DFT results

Within ωB97M-V/SMD//B3LYP-D4, the transition state in the aqueous cleavage of the Y-O bond of YCl2(H2O)-OY(OH)2(H2O) (a cluster model of Y2O3) by water (3 further explicit waters, in pure water, hydrolysis; at this point: Y-O breaks) is found to have a Y-O Wiberg bond order (bond to the leaving group) of 0.09, an intrinsic atomic orbital charge on the central Y of 1.20 e and an intrinsic atomic orbital charge on the leaving O of -0.86 e.
Within ωB97M-V/SMD//B3LYP-D4, the first transition state in the aqueous cleavage of the Y-O bond of Y(OH)F(H2O)-OY(OH)2(H2O) (a cluster model of Y2O3) by H2O2 (keeping its O-O bond) (3 further explicit waters, etchant at 1 mol/L, a path on which the metal first binds the new group; at this point: Y-O forms and H transfer) is found to have a Y-O Wiberg bond order (bond to the leaving group) of 0.47, an intrinsic atomic orbital charge on the central Y of 1.54 e, an intrinsic atomic orbital charge on the leaving O of -0.83 e and a Y-O Wiberg bond order (forming bond) of 0.09.